DFT results

When C32H24N6O2 [P-1] is calculated with r²SCAN+rVV10, the nitrogen 2p occupation number per atom is 3.6 and the band center ε_2p − E_VBM of occupied N states is -3.09 eV.
We ran r2SCAN on CsCeO(AsO4) [C2/c] and found that its formation energy relative to the convex hull is 54 meV/atom, its cohesive energy is 5.10 eV atom⁻¹ and its crystallographic density Dx is 4.94 g/cm³.
When Sr2Rh2CuGe3 [Amm2, #38] is calculated with r2SCAN, the Sr 4d projected DOS at the Fermi level (states/eV per Sr atom) is 0.49, the Rh 4d projected DOS at the Fermi level (states/eV per Rh atom) is 0.45, the Cu 3d projected DOS at the Fermi level (states/eV per Cu atom) is 0.13, the Ge 4s projected DOS at the Fermi level (states/eV per Ge atom) is 0.054 and the Ge 4p projected DOS at the Fermi level (states/eV per Ge atom) is 0.50.
When ErFe4Al9Si6 [P4_2/nmc, #137] is calculated with r2SCAN, the imaginary dielectric function ε2 (interband only) at 3 eV is 26 and the imaginary dielectric function ε2 (interband only) at 5 eV is 16.
We ran r²SCAN+rVV10 on C26H24Cl2N8NiO10S2 [P-1] and found that its E_f is -0.09 eV atom⁻¹.
We ran r²SCAN+U on BiCrHfO6 [P42nm] and found that its volume per atom is 12.1 Å^3/atom.
We ran r2SCAN on Co2Ni2Ir [C2/m, #12] and found that its fractional change in magnetic moment per fractional change in volume is 0.66 and its inverse volume compressibility is 237 GPa.
We ran r2SCAN on NaAcW2O8 [I-4, #82] and found that its actinium 6d occupation number per atom is 1.0, its band center ε_6d − E_VBM of occupied Ac states is -2.80 eV, its actinium 5f occupation number per atom is 0.4, its band center ε_5f − E_VBM of occupied Ac states is -2.09 eV, its tungsten 5d occupation number per atom is 3.2 and its band center ε_5d − E_VBM of occupied W states is -3.46 eV.
We ran r2SCAN on V3Cr2Ru [P4/mmm] and found that its absorption cross section per particle volume (C_abs/V) for a small sphere immersed in water, 400 to 700 nm is 6.8 μm²/μm³ and its absorption cross section per particle volume (C_abs/V) for a small sphere immersed in water, 700 to 1350 nm is 3.5 μm²/μm³.
When MgGeTeO6 [P-31c, #163] is calculated with r²SCAN + SOC, the SOC-induced valence-band spin splitting is 0.00 meV, the k-linear spin-splitting coefficient of the valence band is 0.00 eV Å, the conduction-band spin splitting is 0.00 meV and the SOC-induced spin-splitting parameter α (conduction band) is 0.00 eV Å.
We ran r²SCAN shifted to the HSE06 gap + SOC on Cs2KInBi2 [Ibam] and found that its refractive index n (λ → ∞) is 3.22, its optical dielectric constant is 10.4, its 589 nm refractive index is 2.97, its birefringence in the long-wavelength limit is 0.381, its 589 nm birefringence is 0.314 and its absorption threshold for vertical transitions at α = 1 μm⁻¹ is 0.60 eV.
We ran r2SCAN on Ta2Nb3Ru3 [R3m] and found that its average Bader charge of Ta is 0.90 e, its average Bader charge of Nb is 0.67 e and its average Bader charge of Ru is -1.28 e.